DFT results

HSE06 on r2SCAN+rVV10 geometries predicts that wurtzite GaN with Mg on 16.7% of the cation sites and Ta on 8.33% of the cation sites (stress-free, one quasi-random Ga36Mg8Ta4N48 cell, lowest unconstrained path found for polarization reversal in 48 formula units) (remark: not checked against measurements) has an energy barrier to polarisation reversal, ΔE$_{b}$ of 97.2 meV per formula unit.

HSE06 + one-dimensional multiphonon theory gives a phosphorus–phosphorus defect pair (P$_{Si}$–P$_{Si}$) in low quartz (silica) (spin magnetic moments of 1 and 0 μB in charge states -1 and -2, respectively, metastable in charge state -1) (remark: one charge is never the lowest (negative U); one vibration describes it poorly; the repulsion is overstated; such values missed their lab check badly, and real capture can be far faster) a direct MPE electron capture cross section at room temperature (initial charge -1) of 2.5e-19 cm², a direct MPE electron capture cross section at 150 K (initial charge -1) of 9.9e-21 cm², a direct MPE electron capture cross section at 450 K (initial charge -1) of 1.1e-18 cm², an electron capture coefficient C$_{n}$ at room temperature by direct multiphonon capture, initial charge state -1 of 4.2e-12 cm³/s and an apparent activation energy for thermally activated electron capture, from σ$_{n}$(T) near 300 K, capture at charge -1 of 0.10 eV.